Crystal; Space group; Case; Functional; Remark; Result
zinc blende gallium(III) phosphide; -; Sᵢ migration, neutral charge state; RPA+ on HSE06's orbitals; -; energy barrier for migration in three dimensions 0.96 eV
wurtzite GaN; P63mc; C on N's site next to O on N's site; hybrid DFT (HSE06); -; "net spin magnetic moment ms at defect charge +1 1 Bohr magnetons; net spin magnetic moment ms at defect charge 0 0 Bohr magnetons"
W₄Mo₅(110) slab; I4/mmm; WMo₂-terminated, with W₂Mo beneath; DFT (r2SCAN); -; surface formation energy 3.2 J/m2
SrSnTeO₆; P312; Te-on-Sn antisite; r2SCAN with HSE06 band edges; further charges may be stable; "E_ZPL (hole capture, initial charge 0) 2.71 eV; Franck–Condon shift for hole capture at charge 0 1.25 eV; mean phonon energy ħω for hole capture at q = 0 56 meV; classical activation energy for non-radiative capture of a hole by the defect with charge 0 0.42 eV; emission peak energy for radiative hole capture in charge state 0 1.46 eV; emission FWHM at room temperature for hole capture in charge state 0 0.70 eV"